crystal, space group, case, theory, remark, specific surface energy [J m-2]
TaWMo2(010) surface, "Immm, no. 71", thickness t = 11.2 Å, r²SCAN+SOC, -, 3.13
Rb2AgNbSe4(100) surface, "Fddd, no. 70", thickness t = 6.0 Å, r2SCAN meta-GGA, doubtful: it includes the strain energy of another functional's geometry, 0.87
Pt6Ga8Ge, R-3, "(0001) surface, 10.5 Å film", DFT (PBEsol), -, 1.23
Mo2CoNiSi2(11-20) surface, "R3m, no. 160", thickness t = 5.8 Å, DFT-LDA, doubtful: it includes the strain energy of another functional's geometry, 2.33
BaO6Cl2(010) surface, "Fdd2, no. 43", thickness t = 13.3 Å, HSE06 hybrid DFT, -, 0.17
PdAg4Sn(010) surface, "C2/m, no. 12", thickness t = 6.4 Å, MACE-MPA-0 (machine-learned potential), -, 0.80
Ta2VRu5, Pbam, "(100) surface, 10.7 Å film", HSE06 hybrid DFT, doubtful: it includes the strain energy of another functional's geometry, 3.28
t-hafnia(101) surface, -, thickness t = 8.8 Å, SevenNet-l3i5 (machine-learned potential), -, 1.06
Mg3Y3Cu2Ga(10-10) surface, "P-62m, no. 189", thickness t = 12.9 Å, PET-OMat-S (machine-learned potential), -, 1.04
MgTiCuIn(110) surface, "P4mm, no. 99", thickness t = 6.4 Å, PET-OMat-S (machine-learned potential), -, 1.02
PdNiSn2(10-10) surface, "P-3m1, no. 164", thickness t = 3.5 Å, AM05, doubtful: it includes the strain energy of another functional's geometry, 1.20
Ir2PdSn4(10-11) surface, "R-3m, no. 166", thickness t = 3.6 Å, SevenNet-l3i5 (machine-learned potential), -, 0.64
Ca4BiTe2I(100) surface, "I4/mmm, no. 139", thickness t = 6.3 Å, DFT (PBEsol), -, 0.33
Co4CuAl5(101) surface, "P4/mmm, no. 123", thickness t = 11.1 Å, r2SCAN meta-GGA, -, 2.40
Ta4Mo3(11-20) surface, "R3m, no. 160", thickness t = 9.1 Å, EAM (force field), -, 2.14
CoPt2Al4(0001) surface, "R-3m, no. 166", thickness t = 13.5 Å, r2SCAN meta-GGA, -, 1.50